Calculated properties

formula  space group  case  method  remark  result
Cu11Ta6O26  P-1  -  r2SCAN+U  -  formation energy -1.86 eV/atom
Ti4TaN4  I4/m  -  anisotropic Eliashberg theory in r2SCAN  -  Tc (anisotropic Eliashberg, r2SCAN) 2.8 K
Mg2CdO3  P-3m1  -  DD-RSH-CAM with spin-orbit coupling  -  calculated band-gap energy 4.98 eV
YCuIn2  Cmcm  -  r2SCAN+rVV10  -  volumetric mass density 7.53 g/cm^3; E_hull (compound itself excluded from the hull) 29 meV per atom; cohesive energy (E_coh) 3.89 eV/atom; DOS at EF 0.38 per eV per atom
ZrSnO4  Cmmm  -  r²SCAN  -  static dielectric constant κ 18.4
Mg3ZnS4  P-43m  -  Boltzmann equation in the hybrid HSE06  -  proportion of lattice thermal conductivity due to interband phonon tunnelling at 300 K (Boltzmann transport, HSE06) 1.53 %; κph anisotropy ratio (max/min, 300 K, HSE06-BTE) 1.00; lowest principal lattice thermal conductivity (LTC) at 300 K from an HSE06 phonon BTE calculation 17.82 W/(m·K); avg. phonon linewidth/frequency (300 K, BTE, HSE06) 0.77 %; orientation-averaged phonon thermal conductivity at 300 K calculated with the HSE06 hybrid functional 17.82 W/(m·K)
BaMg2Sn2  P4/nmm  -  phonons alone in r2SCAN, at 300 K  -  electron λ_mfp (300 K, r2SCAN) 10.1 nm
Ba4BiSbO  I4mm  (107) surface  r2SCAN+rVV10  -  γ_surf 0.65 J m-2
Mo2TeSe3  P3m1  -  HSE06+D3  -  magnetic moment 0.00 Bohr magnetons per atom
BiIn2O5  C2/c  (11-2) surface  r²SCAN  -  γ_surf 0.80 J m-2
wurtz-stannite Ag2CdSiS4  -  -  r²SCAN  -  volume 22.2 Å³/atom
Bi4As2S3  P-3m1  -  r2SCAN+rVV10  -  formation energy -0.21 eV/atom
tetragonal spinel CoMn2O4  -  temperature: 300  HSE  without scattering by spins  maximum directional lattice thermal conductivity κ_lat at T = 300 K (BTE with HSE06 force constants) 22.30 W/(m·K); mean lattice contribution to the thermal conductivity at 300 K with all elements monoisotopic (Boltzmann equation, HSE06) 18.99 W/(m·K); κ_lat (a axis, 300 K, HSE06 BTE) 22.30 W/(m·K); b-axis lattice thermal conductivity at 300 K (HSE06, phonon BTE) 22.30 W/(m·K); lattice thermal cond. κ_latt ∥ c (T = 300 K, HSE06, Boltzmann eq.) 12.35 W/(m·K)
Ga3S  R-3m  -  r2SCAN+rVV10  -  formation energy -0.18 eV/atom
Ba2AuBi  Fm-3m  -  evGW0 from r2SCAN  -  minimum direct band gap (evGW0) 1.42 eV
GaAl7O12  R-3  -  Boltzmann equation in r2SCAN  -  lattice thermal conductivity anisotropy ratio κ_max/κ_min at 300 K (BTE, r2SCAN) 1.11; lattice contribution to the thermal conductivity along the least conducting axis at 300 K, calculated by solving the BTE with the r²SCAN functional 18.51 W/(m·K); average relative linewidth ⟨Γ/ω⟩ at 300 K from the r2SCAN phonon Boltzmann equation 0.88 %; isotropic average of the lattice thermal conductivity tensor at 300 K (Boltzmann transport, r2SCAN meta-GGA) 19.18 W/(m·K); mean phonon thermal conductivity κph at 300 K and 20 nm grain size calculated with the r2SCAN functional 5.89 W/(m·K)
ScHfSn  P63/mmc  -  r²SCAN  -  volume 21.6 Å³/atom
K2Zn3SnP4  C222  -  r2SCAN+rVV10  -  volume 22.7 Å³/atom
TbFeB  P4/nmm  -  r²SCAN  -  median-to-maximum ratio of the plasma frequencies along the three principal axes 0.90; solar absorptance of a flat surface 47 %; daylight transmittance at a film thickness of 10 nm 33 %; LSPR quality factor −ε′/ε″ (λ = 633 nm) 0.00; reflectance at 633 nm 51 %; reflectance difference between polarizations at 633 nm 9 points
Be2TeS  I-42d  -  HSE  -  calculated band-gap energy 2.99 eV
NbW2B4  Immm  -  the Boltzmann equation for a metal (r2SCAN, scaled by Ziman's formula, with PBEsol's spin-orbit correction)  -  phonon-limited resistivity at 77 K from the Ziman formula (r2SCAN, including any spin-orbit correction) 2.02 μΩ·cm
Ag3BiSe4  C2/m  -  r2SCAN+rVV10  -  magnetic moment 0.00 Bohr magnetons per atom
In3SbTe2  Immm  -  derived from Eliashberg theory (on r2SCAN's linear response, with PBEsol's spin-orbit correction)  -  superconducting thermodynamic critical field Bc at T = 0 K 2 mT
BaPb(BO3)2  R-3  -  r2SCANh  -  formation energy -2.33 eV/atom
Zr2MoO6  P-1  -  r2SCAN+U  -  formation energy -3.17 eV/atom
Tb4TeS3  P63/mmc  -  r2SCAN+rVV10, from the optical spectrum  -  Drude plasma frequency 2.74 eV
In2AsP  P-4m2  -  G0W0 from r2SCAN (with r2SCAN's spin-orbit coupling added)  -  calculated lowest direct G₀W₀ quasiparticle gap including SOC 0.74 eV; calculated energy difference between the lowest direct and fundamental quasiparticle gaps (G₀W₀ including spin–orbit coupling) 0.00 eV
wurtzite-stannite Cu2HgSiS4  -  -  r2SCANh  -  volume 19.2 Å³/atom
CaGa2H2  P-3m1  (0001) surface  r2SCAN+rVV10  -  workfunction 1.80 eV
Zr4Co2In5  P2/m  -  r²SCAN  -  maximum atomic magnetic moment μ_max 1.07 μ_B; magnetization 0.00 T; magnitude of the spin polarization at the Fermi level 0.00 %; ferromagnetic stabilization energy relative to the lowest competing magnetic order -35 meV per magnetic atom
CaHgO2  R-3m  -  r2SCAN0, of the electrons alone, at long wavelengths  -  optical birefringence 0.239; refractive index 1.882
Sr2ZnAl7  P-4m2  -  r²SCAN  -  ρph(300 K) along the best-conducting direction (r2SCAN, SOC-corrected where applicable) 13.15 μΩ·cm